amorphous oxide of In and Zn in the atomic ratio 1:2, Zn atom (bonded to 3 O and 1 H; to 4 O without the defect; 1.65 Å from the defect) at an O vacancy holding one H (charge +1; as H on metal; the missing O was bonded to 3 Zn; nearest metals Zn at 1.7 Å, Zn at 1.8 Å, Zn at 2.7 Å, Zn at 2.9 Å and Zn at 3.2 Å) / r²SCAN (remark: such values missed their lab check; a learned potential made the glass) / electric quadrupole interaction constant C_Q(⁶⁷Zn): 10.6 MHz / quadrupole asymmetry parameter η: 0.50
the reaction iPr-amd* → CH3CH(CH3)NCCH3* + CH3CH(CH3)N* on Co/Si-terminated CoSi2(110), iPr-amd: N,N'-diisopropylacetamidinate / harmonic transition-state theory on RPBE//rev-vdW-DF2 / log10 of the forward rate coefficient in s⁻¹ at 200 °C: 3.5 / log10 of the forward rate coefficient in s⁻¹ at 300 °C: 5.1 / log10 of the forward rate coefficient in s⁻¹ at 400 °C: 6.2 / log10 of the reverse reaction rate per site in s⁻¹ at unit coverages and 300 °C: -5.9
gaseous MgH(NiPr2)⁺, doublet, cation of: (diisopropylamido)hydridomagnesium / ωB97X-D3(BJ) / r(Mg-H) (center to ligand): 1.665 Å / magnesium–nitrogen distance: 2.046 Å / ∠H–Mg–N: 180 degrees
short-circuited Pt/o-Hf0.5Zr0.5O2/Pt heterostructure (polar Pca2_1 phase, all layers (111)-oriented), 6 cation planes thick, ordered alloy, fcc Pt strained to fit the film, abrupt single-domain model, polarization counted from cubic fluorite, with 1 O removed for each outermost cation at its top interface, polarized away from the top interface / PBEsol on r2SCAN+rVV10 geometries (remark: not checked against measurements; an electrode reconstructed in the reference capacitor) / electron barrier shift ΔΦ_e at the upper interface (nonstoichiometric minus stoichiometric): -0.68 eV
intermediate in the gas-phase ligand-exchange reaction TaBr5 + BCl3 → TaBr4Cl + BBrCl2, singlet state, old and new bonds both present / ωB97X-D3(BJ) / entropy minus the summed entropies of the isolated reactants, all at 1 bar and 298 K: -158.4 J/(mol K) / net Hirshfeld charge on the first reactant moiety: 0.15 e
bare monoclinic WO3(001), ordered monolayer of the carboxylic acid C7H5F9O2 (R-COOH → RCOO* + H*, R = 1H,1H,2H,2H-perfluorohexyl, H* on a surface anion) / optB88-vdW on rev-vdW-DF2 geometries (remark: not checked against measurements; a small difference, which magnifies errors; at one density or more, protons moved, so the layer isn't quite the equation's product) / incremental reaction energy per added molecule (1.84 → 3.69 nm⁻², negative if exothermic): -2.3 eV
VSi2 (space group P6222), self-supporting film (orientation (10-11), thickness 0.74 nm), 16 atomic planes, both surfaces truncated at the Si plane 0.60 Å above the next Si plane, current in the [1-210] direction at 300 K, site-projected within atomic spheres / r²SCAN (remark: magnetic here, unlike the bulk, perhaps spuriously; functionals differ widely on its moments) / fraction of the ballistic conductance carried by layer 7 from the top (Si): 0.6 % / fraction of the ballistic conductance carried by layer 8 from the top (Si): 0.7 % / fraction of the ballistic conductance carried by layer 9 from the top (Si): 0.6 % / fraction of the ballistic conductance carried by layer 10 from the top (Si): 0.6 % / layer-resolved ballistic conductance fraction (layer 11 from the top, mixed V–Si plane): 14.5 % / fraction of the ballistic conductance carried by layer 12 from the top (V): 13.3 %
Y_Mg + V_Mg co-doped rocksalt MgO (4 and 2 per 16 f.u.), most stable configuration found, fully relaxed, C2 symmetry, pseudocubic a ≤ b ≤ c / r2SCAN+rVV10 (remark: this method missed its lab check) / soft phonon frequency for polarization along a: 407 cm-1 / soft-mode wavenumber along b: 93 cm-1 / wavenumber of the soft transverse optical phonon polarised along c: 93 cm-1 / fraction of the a-axis ionic permittivity due to the soft mode: 0.10 / Δε_soft/ε_ion along b: 0.19 / fraction of the c-axis ionic permittivity due to the soft mode: 0.19
α-cristobalite SiO2(101) with 4.9 single silanols per nm², etch step (*CH2)2(*O)SiF + HF(g) + NH3(g) → (*CH2)(*O)SiF2 + *CH3 + NH3(g) (HF breaking the Si-C back bond, with NH3 as the proton's relay; CH2 in place of two of the site's O neighbours), 1.63 nm² cell / RPBE//r2SCAN+rVV10 (remark: not checked against measurements; a proton is already shared or passed in the adsorbed state) / total co-adsorption energy of the two molecules in the initial state, negative for binding: -0.89 eV
Ni replacing Al at the Σ3 (112) symmetric tilt boundary about [1-10] in Cu3Au-type Al3Sc, solute on the Al site 0.9 Å away from the interface plane, boundary area of 1.64 nm² per solute atom / r²SCAN (remark: not checked against measurements) / ΔE_seg from a substitutional site in bulk Al3Sc (negative = attractive): 0.08 eV
monoclinic HfO2, Ti_Hf-N_i associate, charge 0, spin 1/2, about C1 symmetry, nucleus: Ti with 7 O at 1.94 to 2.54 Å and 1 N at 2.04 Å, part of the defect, 2.04 Å from the atom with the most spin / DD-PBE0 on HSE06 geometries (remark: transition-metal guests' couplings missed their lab check; this charge is never the stable one; the orbital term is left out, and may be large) / axial component of the ⁴⁷Ti hyperfine tensor, (A∥ − a_iso)/2: -0.41 MHz
threefold-coordinated Ge with two Si and one Ge neighbours and an unpaired dangling bond, near SiO2 on relaxed Si0.75Ge0.25(001), 0.9 Å into the Si0.75Ge0.25 from interface 1, total charge 0, reaction: Ge• + HF → Ge-F + H / LC-ωPBE (remark: one path at one site in one model; the released atom ends up bonded, not free; not checked against measurements) / forward energy barrier: 1.64 eV
reaction AlCpI2* → AlI2* + (Cp)* on Al/Cu-terminated η2-CuAl(001) (axes b < c < a) / r2SCAN+rVV10//rev-vdW-DF2 (remark: the same calculation in rev-vdW-DF2 missed its lab check) / transition-state energy referenced to the vapor-phase reactant: -1.73 eV
the aqueous cleavage of the Mo-O bond of MoO2(OH)-OMoO2OH (a cluster model of MoO3) by F⁻, 3 further explicit waters, etchant at 1 mol/L, a path on which the metal first binds the new group / ωB97M-V/SMD//B3LYP-D4 (remark: this method missed its lab check; includes the metal's uptake of water; the metal may hold too few waters; forms with a further bridge, which can be much lower, were left out) / Gibbs free energy of the intermediate (bond intact, new non-water ligand on the metal) relative to the separated reactants at 25 °C: -47.9 kJ/mol / relative Gibbs energy of TS2 (Mo-O cleavage and H transfer, 25 °C, separated reactants = 0): -12.3 kJ/mol / Gibbs free energy of the product complex relative to the separated reactants at 25 °C: -29.1 kJ/mol
atomic N adsorbed on Mo(110) precovered with 10.7 CO per nm², 1.12 nm² cell / RPBE//rev-vdW-DF2 (remark: the same calculation in rev-vdW-DF2 missed its lab check on clean surfaces) / reaction energy of formation from gaseous NH3 and gaseous H2: 0.57 eV / weakening of adsorption relative to the clean surface (positive if weaker): 1.15 eV
ZnInGaO4 (space group R3m), point defect B_In, host modeled as ordered, neutral charge state, relaxed off-site geometry similar to B_i + neighboring vacancy, 1E20 defects/cc / HSE06 (partly with r2SCAN force constants) + T-matrix and Boltzmann transport (remark: the same calculation in r2SCAN missed its lab check; the real, disordered material conducts heat much less well) / average inverse relaxation time for phonon-defect scattering at 1.5 THz: 15 ns⁻¹
Ni substituting for Mo adjacent to V_S in free-standing monolayer 2H-MoS2 / r2SCAN+rVV10 (remark: not checked against measurements) / binding energy of the complex for neutral defects (energy released on pairing): 2.05 eV
Ta2AlC (space group P63/mmc), Cd diffusion via vacancies, substituting for Al, as a complex with a vacant Al site / PBEsol on r2SCAN geometries (remark: the same calculation in r2SCAN missed its lab check) / Q at fixed vacancy concentration: 0.73 eV
otherwise hydrogen-terminated Si(110) surface, reaction GeCl4(g) → GeCl3* + Cl* (dissociative adsorption) at two top atoms that face each other across a trough (bare Si and bare Si), 1.25 nm² simulation cell / transition-state theory on r2SCAN+rVV10 (remark: this method missed its lab check on barriers) / log10 of the gas-surface reaction rate in s⁻¹ per free site at a reactant gas pressure of 1 Torr and 400 °C: 4.1 / log10 of the gas-surface reaction rate in s⁻¹ per free site at a reactant gas pressure of 1 Torr and 600 °C: 3.7 / log10 of the gas-surface reaction rate in s⁻¹ per free site at a reactant gas pressure of 1 Torr and 800 °C: 3.5 / log10 of the gas-surface reaction rate in s⁻¹ per free site at a reactant gas pressure of 1 Torr and 1000 °C: 3.5
near-interface O vacancy in HfSiO4/Si(001), 2.7 Å into the amorphous HfSiO4 from interface 1, the upper (001) face of Si against HfSiO4, total charge +1, reaction: H in the O vacancy → the vacancy + H on a nearby anion / r2SCAN + transition-state theory with a kT/h prefactor (remark: one path at one site in one model; not checked against measurements) / log10(k_forward [s⁻¹]), ZPE included, at 125 °C: -11.9 / log10(k_forward [s⁻¹]), ZPE included, at 400 °C: -1.5
decomposition of surface-bound CH3CH2CH2 to surface-bound CH3CH2CH and hydrogen adatom on Rh(100) / rev-vdW-DF2 / transition-state C–H bond length for the bond being broken: 1.60 Å / magnitude of the imaginary vibrational wavenumber at the saddle point, slab kept rigid: 759 cm-1 / net QTAIM charge on the adsorbate in the transition state: -0.13 e / ZPVE correction to the forward barrier height: -0.10 eV
intermediate of the gas-phase ligand exchange Nb(N(CH3)2)5 + BH3 → NbH(N(CH3)2)4 + BH2N(CH3)2, singlet state, old and new bonds both present / ωB97X-D3(BJ) / Nb-N bond length (bond that breaks during the reaction): 2.32 Å / Nb–N Mayer BO (bond cleaved in the reaction): 0.33 / B-H bond length (bond that breaks during the reaction): 1.28 Å / B–H Mayer BO (bond cleaved in the reaction): 0.59 / niobium–hydrogen distance for the bond that the reaction forms: 1.99 Å / Nb-H Mayer bond order (bond formed by the reaction): 0.37
perovskite BaTiO3 with 3 Nd for Ba and 3 Al for Ti in 8 formula units, one quasi-random cell, stress-free, space group P1 / DD-PBE0 on r2SCAN+rVV10 geometries (remark: not checked against measurements; 4f levels left out) / calculated bandgap energy: 3.35 eV
bare bixbyite Y2O3(111), surface Y atom (bonded to 5 O, and to Cl of the adsorbate; 1.1 Å below the adsorbate-free surface's top heavy atom; Y-O 2.17 to 2.31 Å, Y-adsorbate Cl 2.74 Å; one of 4 alike) beside reacted HfCl4 (split into Cl3Hf (on O and Y) and Cl (on Y)), coverage 0.52 per nm² / r2SCAN ΔSCF on r2SCAN+rVV10 geometries (remark: its lab check passed, but had no case like this; other products may be lower; less sure for a transition metal in a compound) / ΔE_B(Y 3d5/2) relative to the substrate line: 0.13 eV / initial-state part of BE(Y 3d5/2) − BE(substrate Y 3d5/2): 0.07 eV / ΔBE_final(Y 3d5/2) vs. substrate peak: 0.06 eV